Simulation summary

r2SCAN gives TaRuB [Pbam] a Ta-5d N(E_F) per eV per Ta atom of 0.64, a Ru-4d N(E_F) per eV per Ru atom of 0.70 and a B-2p N(E_F) per eV per B atom of 0.11.